crystal, symmetry, system, functional, remark, result
B11 TiAu, P4/nmm, "Rh substituting for Au, 1 in 16", LDA, -, electronic density of states near the Fermi level (within about 0.4 eV) 0.683 states/eV per atom
VMnIr2, P4/mmm, -, r2SCAN, doubtful, electronic density of states near the Fermi level (within about 0.4 eV) 0.813 states/eV per atom; degree of spin polarisation around EF -36.56 %; largest local spin magnetic moment μ_spin 3.213 μ_B
Y4Au3Zn, P4/mmm, -, HSE06, -, electronic density of states near the Fermi level (within about 0.4 eV) 0.471 states/eV per atom
Sc2TiRh5B2, P4/mbm, "Sc-site Ta (Ta_Sc), 1 out of 8", PBEsol, -, electronic density of states near the Fermi level (within about 0.4 eV) 0.391 states/eV per atom